Calculated properties

formula, space group, case, method, remark, result
B8 AlAs, -, -, AM05, doubtful, density of states N(E) averaged over approximately EF ± 0.4 eV 0.279 states/eV per atom
Ti2VIr2CuGa2, #115, -, DFT (r2SCAN), -, net spin moment 0.3 μB per atom
Al4N3P, #8, +2.25% shear strain between [010] and [100], DD-RSH-CAM, -, calculated Eg^dir 1.587 eV
lithium niobite (LiNbO2), -, -, DFT (r2SCAN), without LO-TO splitting, top zone-centre optical mode 715 cm-1